A sheet of 3R-WS2 (space group R3m) (2 layers) was studied in PBE+D3(BJ) (remark: doubtful), where its electron affinity equals 3.84 eV.

Zn substituting for Ag (site 4 of 5) in Li3Ag5 (space group P3m1) (20% Zn) was studied in WC, where its DOS within ~0.4 eV of EF equals 0.329 states/eV per atom.

Within PBEsol, the (112̄0) ordered Si₀.₅Ge₀.₂₅Sn₀.₂₅ surface (space group P3m1, trigonal) (slab thickness 6.1 Å, H-passivated) is found to have an electron affinity of 3.22 eV.

Within PBEsol, a sheet of ordered InBr₀.₂₅Cl₀.₇₅ (remark: doubtful: the cell and its end members may not have kept one structure) is found to have a mixing enthalpy ΔH_mix with respect to InCl and InBr in the same 2D structure of 5.871 meV per atom.

Ta₃As₂P (space group Imm2, orthorhombic) was studied in MACE-MPA-0 (machine-learned potential), where its G_VRH equals 124.0 GPa, its modulus of elasticity (Hill average) equals 308.9 GPa, its Poisson's ratio from the Hill-averaged bulk and shear moduli equals 0.245, its polycrystalline longitudinal elastic wave velocity vl equals 5.553 km s⁻¹, its transverse elastic wave velocity in the polycrystal equals 3.225 km s⁻¹ and its Debye temperature ΘD from the average sound velocity equals 416.0 K.

A sheet of ordered In₀.₇₅Ga₀.₂₅Se was studied in PBE0@PBE, where its calculated E_gap equals 3.17 eV.

Within PBEsol, the (1 1 0) beta-nickel monoaluminide surface (4.0 Å thin film) is found to have an average nearest-neighbor distance ⟨dNN⟩ of 2.450 Å, a height difference between the highest and lowest nuclei in the film of 2.140 Å and a separation of the closest pair of atoms of 2.450 Å.

Within PBE, In-site Sn (SnIn) in In₂MnFeO₆ (space group P6̄m2, hexagonal) (Sn doping level: 25%) (remark: not the ground state) is found to have a DOS within ~0.4 eV of EF of 0.258 states/eV per atom, a spin polarization P close to the Fermi level of -41.81 %, a net spin magnetization integrated over the cell of 16.93 Bohr magnetons and a highest spin moment of any atom of 3.620 Bohr magnetons.

A sheet of ordered InTe₀.₅Se₀.₅ (space group Cm, monoclinic) (2L) was studied in LDA (remark: doubtful), where its ionization potential (IP) equals 5.52 eV.

A neutral vacancy on the Sb sublattice (VSb) (site 2 of 2) in GeSb₂Se₄ (space group R3m, rhombohedral) (28-atom supercell) was studied in rev-vdW-DF2, where its mean outward displacement of first-shell atoms from the defect site equals -0.011 Å and its largest host-atom relaxation distance equals 0.388 Å.

Se-site Te (TeSe) in copper tantalum selenide (space group P4̄3m, cubic) (substitution level 1/16) was studied in HSE06, where its calculated largest eigenvalue gap in the neighborhood of the Fermi level equals 2.301 eV and its calculated ε(lowest unoccupied) − ε(highest occupied) equals 2.301 eV. Experiment gives undoped Cu3TaSe4 (sulvanite, P-43m) a band gap of 2.35 eV.

Within PBEsol, the (100) surface of PtBi2 (space group I4/mmm) (6.8 Å film) is found to have a work function of 4.51 eV.

Within MACE-MPA-0+D3(BJ) (machine-learned potential), Be-site Au (AuBe) in beryllium bromide (space group P3₁21, trigonal) (substitution level 1/9) is found to have a substitutional energy of 2.97 eV.

Within optB88-vdW, a neutral Nb-on-S antisite (NbS) in a sheet of niobium disulfide (36-atom supercell) (remark: doubtful) is found to have a work function of 5.27 eV.

ordered Mg₀.₅Zn₀.₅O (space group R3m, rhombohedral) was studied in PBE (remark: doubtful: it includes the strain energy of another functional's geometry), where its formation energy from the elements equals -1.92 eV atom⁻¹.

Pb₃SiSn₄ (space group Cm, monoclinic) was studied in vdW-DF-C09, where its DOS within ~0.4 eV of EF equals 0.189 states/eV per atom and its ΔH_mix relative to SiSn (Cm) and PbSn (Cm) equals 51.04 meV per atom.